DFT results

| Formula | Symmetry | Theory | Bulk elastic modulus [GPa] |
|---|---|---|---|
| AgMg5 | Cm | r²SCAN | 46 |
| GaSc4N2S | P-6m2 | r²SCAN | 130 |